Compound	Space group	Method	Remark	Result
MgSnAsP	I2₁2₁2₁	PET-OMat-S (machine-learned potential)	-	polycrystalline shear modulus in the Voigt-Reuss-Hill approximation 25.45 GPa; polycrystalline Young's modulus (Hill) 65.04 GPa; Poisson's ratio (Voigt–Reuss–Hill average) 0.278; longitudinal wave speed cL in a polycrystal 4.650 km/s; polycrystalline transverse sound velocity 2.580 km/s; Debye temperature ΘD from the average sound velocity 285.1 K
Ti-Nb-V compound TiNbV₄	F4̄3m	SevenNet-0 (machine-learned potential)	-	polycrystalline shear modulus in the Voigt-Reuss-Hill approximation 36.10 GPa; polycrystalline Young's modulus (Hill) 101.3 GPa; single-crystal elastic constant C11 220.1 GPa; single-crystal elastic constant C12 152.1 GPa; single-crystal elastic constant C44 37.56 GPa; Poisson's ratio (Voigt–Reuss–Hill average) 0.403
MgHg₂Zn₃Se₆ (magnesium mercury zinc selenide)	P3m1	MACE-MPA-0+D3(BJ) (machine-learned potential)	-	polycrystalline shear modulus in the Voigt-Reuss-Hill approximation 15.98 GPa; polycrystalline Young's modulus (Hill) 43.64 GPa; single-crystal elastic constant C11 74.41 GPa; single-crystal elastic constant C12 45.33 GPa; single-crystal elastic constant C13 36.80 GPa; single-crystal elastic constant C33 100.4 GPa
Hg₄Te₃S	P4̄3m	GGA-PBEsol	-	polycrystalline shear modulus in the Voigt-Reuss-Hill approximation 11.41 GPa; polycrystalline Young's modulus (Hill) 31.59 GPa; ω_max(Γ) of the simulation cell 217.5 cm⁻¹; HgTe–HgS mixing energy (F4̄3m endmembers as reference) 22.43 meV/atom; Poisson's ratio (Voigt–Reuss–Hill average) 0.384; longitudinal wave speed cL in a polycrystal 2.775 km/s
Au-Ag-Ni compound Au₃AgNi₂	P4/mmm	EAM (force field)	-	polycrystalline shear modulus in the Voigt-Reuss-Hill approximation 37.05 GPa; polycrystalline Young's modulus (Hill) 102.2 GPa; single-crystal elastic constant C11 202.9 GPa; single-crystal elastic constant C12 101.2 GPa; single-crystal elastic constant C13 128.4 GPa; single-crystal elastic constant C33 149.3 GPa
Rb₂MgI₄ (rubidium magnesium iodide)	I4/mmm	GGA-PBEsol	-	polycrystalline shear modulus in the Voigt-Reuss-Hill approximation 5.42 GPa; polycrystalline Young's modulus (Hill) 14.40 GPa; single-crystal elastic constant C11 27.30 GPa; single-crystal elastic constant C12 5.45 GPa; single-crystal elastic constant C13 8.53 GPa
FrRuF₆ (francium ruthenium fluoride)	R3̄	GGA-PBEsol	-	polycrystalline shear modulus in the Voigt-Reuss-Hill approximation 5.07 GPa; polycrystalline Young's modulus (Hill) 12.66 GPa; single-crystal elastic constant C11 16.66 GPa; single-crystal elastic constant C12 2.98 GPa; single-crystal elastic constant C13 3.13 GPa; single-crystal elastic constant C33 24.47 GPa
W-Ta-Al compound WTa₂Al	P4₂/mmc	PET-OMAD-S (machine-learned potential)	doubtful: the cell is unstable against strain in DFT	polycrystalline shear modulus in the Voigt-Reuss-Hill approximation 86.28 GPa; polycrystalline Young's modulus (Hill) 225.3 GPa; single-crystal elastic constant C11 349.8 GPa; single-crystal elastic constant C12 108.8 GPa; single-crystal elastic constant C13 112.0 GPa; single-crystal elastic constant C33 375.5 GPa
NiAu7	Fm-3m	EAM (force field)	-	polycrystalline shear modulus in the Voigt-Reuss-Hill approximation 33.38 GPa; polycrystalline Young's modulus (Hill) 93.96 GPa; single-crystal elastic constant C11 193.3 GPa; single-crystal elastic constant C12 157.1 GPa; single-crystal elastic constant C44 50.29 GPa; Poisson's ratio (Voigt–Reuss–Hill average) 0.407
K₂LiNbO₄ (potassium lithium niobium oxide)	I4̄	MACE-MPA-0 (machine-learned potential)	doubtful: it relaxed to a cell whose proportions differ from the given one's by over 8%	polycrystalline shear modulus in the Voigt-Reuss-Hill approximation 13.19 GPa; polycrystalline Young's modulus (Hill) 35.63 GPa; single-crystal elastic constant C11 69.09 GPa; single-crystal elastic constant C12 29.39 GPa; single-crystal elastic constant C13 33.73 GPa; single-crystal elastic constant C33 39.91 GPa
TaTe₄ (tantalum telluride)	P4/mcc	GGA-PBEsol	-	polycrystalline shear modulus in the Voigt-Reuss-Hill approximation 20.85 GPa; polycrystalline Young's modulus (Hill) 53.09 GPa; single-crystal elastic constant C11 85.95 GPa; single-crystal elastic constant C12 20.53 GPa; single-crystal elastic constant C13 12.37 GPa; single-crystal elastic constant C33 88.52 GPa
GaAlAsSb	R3m	GGA-PBEsol	-	polycrystalline shear modulus in the Voigt-Reuss-Hill approximation 32.76 GPa; polycrystalline Young's modulus (Hill) 83.06 GPa; single-crystal elastic constant C11 107.1 GPa; single-crystal elastic constant C12 39.24 GPa; single-crystal elastic constant C13 31.17 GPa; single-crystal elastic constant C33 119.6 GPa
Ca₄Sc₂Ga₄O₁₃ (calcium scandium gallium oxide)	I4̄2m	SevenNet-l3i5 (machine-learned potential)	-	polycrystalline shear modulus in the Voigt-Reuss-Hill approximation 23.10 GPa; polycrystalline Young's modulus (Hill) 62.98 GPa; ω_max(Γ) of the simulation cell 690.2 cm⁻¹; Ca₄Sc₆O₁₃–Ca₄Ga₆O₁₃ mixing energy (I4̄3m endmembers as reference) 2.330 meV/atom; Poisson's ratio (Voigt–Reuss–Hill average) 0.363; longitudinal wave speed cL in a polycrystal 5.857 km/s
Zr-V compound Zr₅V	C2/m	MACE-MPA-0 (machine-learned potential)	-	polycrystalline shear modulus in the Voigt-Reuss-Hill approximation 26.18 GPa; polycrystalline Young's modulus (Hill) 71.21 GPa; Poisson's ratio (Voigt–Reuss–Hill average) 0.360; longitudinal wave speed cL in a polycrystal 4.308 km/s; polycrystalline transverse sound velocity 2.014 km/s; Debye temperature ΘD from the average sound velocity 241.9 K
BaSrN₆Cl₂	Pm	N12	-	polycrystalline shear modulus in the Voigt-Reuss-Hill approximation 19.64 GPa; polycrystalline Young's modulus (Hill) 50.26 GPa; ω_max(Γ) of the simulation cell 2323 cm⁻¹; BaN₃Cl–SrN₃Cl mixing energy (P21/m endmembers as reference) 5.740 meV/atom; Poisson's ratio (Voigt–Reuss–Hill average) 0.279; longitudinal wave speed cL in a polycrystal 4.277 km/s
CaCd3F4Cl4	Pm	rVV10	-	polycrystalline shear modulus in the Voigt-Reuss-Hill approximation 13.03 GPa; polycrystalline Young's modulus (Hill) 34.27 GPa; ω_max(Γ) of the simulation cell 352.7 cm⁻¹; CdFCl–CaFCl mixing energy (R3̄m endmembers as reference) -3.826 meV/atom; Poisson's ratio (Voigt–Reuss–Hill average) 0.315